Computed values

* monoclinic Li2Ti6O13 (lithium hexatitanate) (space group C2/m), 300 K: r2SCAN cubic forces at classical thermal displacements percent of harmonic 14, four phonon percent of heat carrying phonons scattering 16, tunnelling percent of conductivity 16
* monoclinic TiYO3 (space group Cc), 600 K: r2SCAN+U cubic forces at classical thermal displacements percent of harmonic 22, four phonon percent of heat carrying phonons scattering 8, tunnelling percent of conductivity 30
* CuCrO2 (space group P63/mmc), at 300 K: r2SCAN+U cubic forces at classical thermal displacements percent of harmonic 16, four phonon percent of heat carrying phonons scattering 14, tunnelling percent of conductivity 0.00
* rhombohedral Sr6CaSnB6O18 (space group R-3), 600 K: r2SCAN cubic forces at classical thermal displacements percent of harmonic 19, four phonon percent of heat carrying phonons scattering 22, tunnelling percent of conductivity 51